First-principles data

1. K2Se2P2TeS (space group P1): PBEsol ε(0) 10
2. Ga5P4Sb (space group Imm2), +0.5% (100) biaxial strain: HSE06 atomic volume 22 Å3/atom
3. InScZnSSe3 (space group P1): SevenNet-l3i5 (machine-learned potential) E_f -0.9 eV atom⁻¹
4. Mg3Zr2 (space group R-3m), +3% biaxial strain in the (0001) plane: HSE06 electronic DOS in a window of about ±0.2 eV centered on the Fermi energy 0.365 states/eV per atom, strain energy 18.48 meV per atom, average in-plane normal stress (+ tensile, − compressive) 3.980 GPa